Calculated properties

| Formula | Space group | Case | Functional | Result |
|---|---|---|---|---|
| InGa₃Se₃S | #156 | -2% biaxial strain parallel to (0001) | PET-OMat-S+D3(BJ) (machine-learned potential) | energy difference ΔE with respect to the unstrained lattice 6.842 meV/atom; average of the two in-plane principal stresses (tension taken as positive) -2.268 GPa |
| AlGaSbAs | #25 | - | vdW-DF2 | V/N 29.5 Å³ per atom |